Calculations on Ga2Cu2Se2TeS (P1, triclinic) with HSE06 hybrid DFT yield a calculated bandgap of 1.47 eV.
Calculations on NaAgGa2Te4 (I-42m) with HSE12s yield a calculated bandgap of 0.92 eV.
With optB88-vdW, we obtain for Ag4In4S6TeSe (P1) (on the lattice of Ag4Tl4S6TeSe) a calculated bandgap of 0.27 eV.
With HSE06 hybrid DFT, we obtain for Ag4CuIn3 (P3m1) (+1.6% biaxial strain in the (11-20) plane) a calculated bandgap of 0.00 eV.